DFT results

Crystal & System & Functional & Remark & Result \\
\hline
dissociation of adsorbed CH$_{3}$C(CH$_{2}$)N into adsorbed CH$_{3}$C(CH)N and H on Co(0001) & - & rev-vdW-DF2 & - & C-H separation at the saddle point for the dissociating bond 1.67 Å; magnitude of the TS imaginary frequency with the slab atoms held fixed 818 cm^-1; net Bader charge of the adsorbate at the transition state -0.98 e; zero-point vibrational energy correction to the forward reaction barrier -0.14 eV \\
surface reaction WOCl$_{4}$* + SiI$_{3}$* ⟶ WOCl$_{3}$* + SiClI$_{3}$* on the Si-terminated tetragonal WSi$_{2}$(112) slab & - & harmonic transition-state theory on optB88-vdW//rev-vdW-DF2 & the same calculation in rev-vdW-DF2 missed its lab check on barriers; the surface itself rearranges; an adsorbate has partly split; close to its periodic image, so may depend on the cell's size; the barrier may be far too high, as the path may not begin at the reactant's lowest pose; only an estimate, as no saddle converged; further bonds break past the saddle & log10 of the reverse rate constant in s⁻¹ at 300 °C, per site at unit coverages 5.8 \\
amorphous SiO2 with 4.1 OH per nm² & reaction [C4H12NSi]* + Mo(C6H6)2 → [C4H12NSi]Mo(C6H6)* + C6H6 at a full inhibitor layer of bis(dimethylamino)dimethylsilane (bound by SiMe2(NMe2)2 + H* → SiC4H12N* + C2H7N; 2.1 per nm²), less one molecule per cell,, 1.45 nm² cell & optB88-vdW//r2SCAN+rVV10 & not checked against measurements; a structure isn't fully relaxed; from a constrained structure, not a true saddle; one patch of a glass that a learned potential made; the reference layer relaxed to a lower form; the slab has a lower form & energy of the transition state with respect to the separated reactants 1.62 eV \\
O-vacancy defect near the Hf$_{0.5}$Zr$_{0.5}$O$_{2}$(100) (orthorhombic)/SiO$_{2}$ (amorphous) interface & o-Hf$_{0.5}$Zr$_{0.5}$O$_{2}$, 3.0 Å from interface 1, 2×Hf + 2×Zr coordination & TASK & one site in one model; shallow levels aren't counted; a nearby site is lower; a lower state of another sort isn't counted & favoured charge state with the Fermi level at the valence band edge of orthorhombic Hf$_{0.5}$Zr$_{0.5}$O$_{2}$ 2 e; favoured charge state with the Fermi level at the conduction band edge of orthorhombic Hf$_{0.5}$Zr$_{0.5}$O$_{2}$ -2 e \\
bare TiN(100) surface & reaction Mo(PhEt)2 → Mo(PhEt)* + PhEt* (Mo(PhEt)2 = bis(ethylbenzene)molybdenum) at a full inhibitor layer of acetic acid (bound by AcOH → C2H3O2* + ½ H2; 5.6 per nm²), supercell area of 1.78 nm² & r2SCAN+rVV10 & not checked against measurements; from a constrained structure, not a true saddle; its electronic state is in doubt & energy of the transition state with respect to the separated reactants 6.39 eV; activation energy from the adsorbed state 6.99 eV; inhibitor-induced shift in transition-state energy (inhibited minus uninhibited surface, each at its best site) 6.42 eV \\
gas-phase dissociation TaCl5(py) → TaCl5 + pyridine & py: pyridine & PBE0-D3(BJ)//ωB97X-D3(BJ) & not checked against measurements & bond dissociation energy D_0 1.26 eV \\
isolated system of one neutral vanadium atom and one neutral arsenic atom & lowest electronic state found, interaction energy divided by the bare nuclear Coulomb repulsion & scalar-relativistic r2SCAN & not checked against measurements & screening function at an interatomic distance of 0.25 Å 0.186; screening function at an interatomic distance of 0.3 Å 0.145; screening function at an interatomic distance of 0.35 Å 0.117; screening function at an interatomic distance of 0.4 Å 0.0937; screening function at an interatomic distance of 0.45 Å 0.0732; screening function at an interatomic distance of 0.5 Å 0.0579 \\
dissociative electron ionisation of an isolated CoOBr$_{2}$ molecule giving neutral CoOBr, Br⁺ and 2 outgoing electrons & - & CCSD(T)//ωB97X-D3(BJ) & not checked against measurements; some of this molecule's thresholds have a large triples correction & thermochemical threshold at 0 K 13.05 eV \\